DFT results

HgSeTe2Zn2 (No. 8), neutral mercury on the selenium site, (10-10) biaxial strain ε = +4.5% (indexed on the ordered crystal's axes), 24 atoms per cell by PBEsol => mean radial shift ⟨Δr⟩ of the defect's first neighbours (negative if inward) 0.133 Å, largest displacement magnitude among host-lattice atoms 0.405 Å